Calculated properties

Task: estimate the HSE06 result for B on Si's site in β-Si3N4 [P63/m] (charge 0, spin 1/2, about Cs symmetry, nucleus: N with 3 Si at 1.74 to 1.75 Å, 2.81 Å from the atom with the most spin, mean of 2 alike).
Answer: isotropic ¹⁴N hyperfine coupling a 5.79 MHz, axial ¹⁴N hyperfine coupling b (A∥ = a + 2b) 4.88 MHz, quadrupole coupling eQVzz/h of ¹⁴N -1.52 MHz, field-gradient asymmetry η 0.08, net spin on the atom (in its Voronoi cell) 0.084 electrons and net s spin on the atom (in its PAW sphere) 0.003 electrons